{"formula": "cubic BAs", "sg": "F-43m", "case": "Cl on As's site, neutral, 2 unpaired electrons", "xc": "DFT (r2SCAN)", "distance from Cl to B (the 2 nearest B) [Å]": 1.97, "stretching force constant between Cl and B (the 2 nearest B) [eV/Å²]": 2.4, "distance from Cl to B (the 3rd nearest B) [Å]": 2.68, "stretching force constant between Cl and B (the 3rd nearest B) [eV/Å²]": 1.5, "distance from Cl to B (the 4th nearest B) [Å]": 2.72, "stretching force constant between Cl and B (the 4th nearest B) [eV/Å²]": 1.9}